Calculations on the TiC(100)-supported Ta_6 cluster (bare support) (lowest form found, unreacted with the surface) with RPBE (remark: the same calculation in r2SCAN+rVV10 missed its lab check; a larger cell may hold a lower, longer shape; rests on an intact structure that is metastable against reacting with the surface) yield an E_detach (one atom to an isolated adatom) of 1.80 eV.
Calculations on Rh_5 supported on CH₃-passivated Si(111), every top-layer Si atom capped by a single CH₃ (lowest form found, unreacted with the surface) with rev-vdW-DF2 (remark: the same calculation in r2SCAN+rVV10 missed its lab check; may include a change of the surface itself; an atom lies within the surface; includes the cost of raising sunken adatoms to the surface; rests on an intact structure that is metastable against reacting with the surface) yield an E_detach (one atom to an isolated adatom) of -0.01 eV.
Calculations on Ag_4 on bare Ge(100)-p(2×2) featuring buckled surface dimers, no passivation (lowest form found, unreacted with the surface) with rev-vdW-DF2 (remark: the same calculation in r2SCAN+rVV10 missed its lab check; may include a change of the surface itself; an atom lies within the surface) yield an E_detach (one atom to an isolated adatom) of 0.55 eV.
With r2SCAN+rVV10, we obtain for a cluster of 5 Mo atoms on the clean (100) surface of distorted cubic TaN (lowest form found, unreacted with the surface) (remark: this method missed its lab check; rests on an intact structure that is metastable against reacting with the surface; the program warned about an electronic state; the slab's magnetism may be an artefact; a soft, vacancy-free slab, unlike the real crystal) an E_detach (one atom to an isolated adatom) of 1.54 eV.
With DFT-PBEsol, we obtain for Ag_5 cluster on the clean Ti-terminated TiN(111) surface (lowest form found, unreacted with the surface) (remark: the same calculation in r2SCAN+rVV10 missed its lab check; a larger cell may hold a lower, longer shape; the program warned about an electronic state; the slab's magnetism may be an artefact) an E_detach (one atom to an isolated adatom) of 0.24 eV.
Calculations on a 4-atom Ru cluster on bare ZrN(100) (lowest form found, unreacted with the surface) with RPBE (remark: the same calculation in r2SCAN+rVV10 missed its lab check; the program warned about an electronic state) yield an E_detach (one atom to an isolated adatom) of 0.49 eV.
With DFT-PBEsol, we obtain for Ni_6 cluster adsorbed on a freestanding MoS₂ monolayer with a top-side S vacancy concentration of 1/16 (lowest form found, unreacted with the surface) (remark: the same calculation in r2SCAN+rVV10 missed its lab check; each separated part has a vacancy of its own; rests on an intact structure that is metastable against reacting with the surface; the flat form isn't level) an E_detach (one atom to an isolated adatom) of -0.52 eV.
Calculations on Sb_6/β-Mo₂N(001) (bare surface) (lowest form found, unreacted with the surface) with RPBE (remark: the same calculation in r2SCAN+rVV10 missed its lab check; a much lower form may have been missed) yield an E_detach (one atom to an isolated adatom) of 0.72 eV.
Calculations on Ir cluster with 6 atoms on Ti(0001) (lowest form found, unreacted with the surface) with DFT-PBEsol (remark: the same calculation in r2SCAN+rVV10 missed its lab check; includes a change of the slab's own moment; a larger cell may hold a lower, longer shape; the program warned about an electronic state; the slab's magnetism may be an artefact) yield an E_detach (one atom to an isolated adatom) of -0.03 eV.
Calculations on a 6-atom tin cluster supported on hydroxylated α-Al₂O₃(0001) bearing 15.3 bridging OH per square nanometre (lowest form found, unreacted with the surface) with DFT-PBEsol (remark: the same calculation in r2SCAN+rVV10 missed its lab check; may include a change of the surface itself) yield an E_detach (one atom to an isolated adatom) of 2.47 eV.
With rev-vdW-DF2, we obtain for Ru_5 on clean α-MoO₃(010) (lowest form found, unreacted with the surface) (remark: the same calculation in r2SCAN+rVV10 missed its lab check; an atom lies within the surface; may include a change of the surface itself) an E_detach (one atom to an isolated adatom) of 0.67 eV.
With rev-vdW-DF2, we obtain for Ag_5 on the (101) face of α-cristobalite SiO₂, single silanol number 4.9 OH/nm² (lowest form found, unreacted with the surface) (remark: the same calculation in r2SCAN+rVV10 missed its lab check; may include a change of the surface itself) an E_detach (one atom to an isolated adatom) of 1.41 eV.